| Compound | Symmetry | System | Theory | Result |
|---|---|---|---|---|
| Ti2Ru4PtAl3(11-20) surface | #160 | 6.4 Å film | r2SCAN+SOC | electronic DOS in a window of about ±0.2 eV centered on the Fermi energy 0.595 states/eV per atom |
| Ru2RhCo3(11-20) surface | #156 | 7.9 Å film | HSE06 | theoretical band-gap energy 0.00 eV |